Calculated properties

Compound & Space group & System & Method & Remark & Result \\
\hline
Hf4Ta2In5 & C2/c & - & GGA-PBE & - & volume 21.8 Å³ per atom \\
MgSn$_2$Zn$_9$O$_{12}$ & No. 157 & - & MACE-MPA-0 (machine-learned potential) & - & formation energy -1.53 eV per atom \\
Cd$_4$Se$_3$S & No. 215 & neutral $\mathrm{v_{Cd}}$ center, 32-atom cell, from the pure elements & PBEsol+D3 & doubtful: it includes the strain energy of another functional's geometry & formation energy 3.58 eV \\
trinickel tetrasulfide & No. 141 & neutral $\mathrm{Ni_{S}}$ center, 28-atom cell & DFT-LDA & - & density of states within about 0.4 eV of the Fermi level 0.624 states/eV per atom \\
Ga2PSb & P3m1 & - & PBE+D3(BJ) & - & density of states within about 0.4 eV of the Fermi level 0.080 states/eV per atom \\
AgTaO3 & R-3c & - & GGA-PBE & - & mean electronic relative permittivity 6.762; long-wavelength refractive index (mean over directions) 2.600 \\
KCNS & Pbcm & (010) surface, 16.4 Å film & GGA-PBE & - & calculated smallest direct gap 4.214 eV \\
A15 Zr$_3$Au & - & $\mathrm{Ni_{Au}}$ center, 1 in 8 & PET-OMat-S (machine-learned potential) & - & substitution energy 1.17 eV \\